Computed values

Ti₆O (P3̄1c), +3.6% (101̄0) biaxial strain / TM / density of states within about 0.4 eV of the Fermi energy 0.905 states/eV per atom
SrCoPdO6 (P-31m) / BEEF-vdW (remark: doubtful: a missing or small moment may come from starting with too little spin, or none) / density of states within about 0.4 eV of the Fermi energy 0.713 states/eV per atom / electron spin polarization in an energy window around EF -26.21 % / relative energy vs. P312 ordering 13.89 meV/atom